* vacuum-separated ZrO$_{2}$ (100) slab containing 6 cation planes and constructed from the non-centrosymmetric orthorhombic structure (space group Pca2_1), polar axis [001], H$_{2}$O-covered surfaces (1 H$_{2}$O/26 Å² each): r2SCAN+rVV10 (remark: not checked against measurements; sensitive to the arrangement of H; the k-mesh can miss a band edge) E$_{vac}$ − E$_{VBM}$ averaged over both surfaces 7.14 eV, mean of the top- and bottom-surface EAs 2.69 eV, calculated E$_{g}$ (counting any surface states) 4.5 eV
* vacuum-separated HfO$_{2}$ (010) slab containing 6 cation planes and constructed from the non-centrosymmetric orthorhombic structure (space group Pca2_1), polar axis [001], H$_{2}$O-covered surfaces (4 H$_{2}$O/26 Å² each): HSE06 on r2SCAN+rVV10 geometries (remark: this method missed its lab check; some molecules are loosely bound and turn easily; sensitive to the arrangement of H; the k-mesh can miss a band edge) bulk-referenced ionization potential (average of the two surfaces) 8.68 eV
* vacuum-separated Hf$_{0.5}$Zr$_{0.5}$O$_{2}$ (111) slab containing 5 cation planes and constructed from the non-centrosymmetric orthorhombic structure (space group Pca2_1), polar direction c, Hf/Zr/Hf/Zr plane sequence, per 45 Å² cell the positive face gains 2 F⁻ and the negative face has as many O replaced with F: one-shot HSE06 on r2SCAN+rVV10 orbitals and geometries (remark: this method missed its lab check; it may have no barrier to the lower form; only metastable; the k-mesh can miss a band edge) E$_{vac}$ − E$_{VBM}$(bulk) at the positive polar surface 7.46 eV, bulk-referenced IP on the negative side of the polarization 7.34 eV